According to DFT-HSE06, W at an interstitial site (W_i) in zinc-blende gallium arsenide (charge +1, spin 1/2, about C3v symmetry, nucleus: As with 4 Ga at 2.46 to 2.50 Å and 1 W at 2.89 Å, 2.89 Å from the atom with the most spin, mean of 3 alike) (remark: the isotropic part lacks core polarization; in a test radical the isotropic part was over 25% off the all-electron value) has a Fermi contact hyperfine constant of ⁷⁵As of -9.28 MHz and an axial component T of the As-75 hyperfine tensor (A∥ = a_iso + 2T) of -3.09 MHz.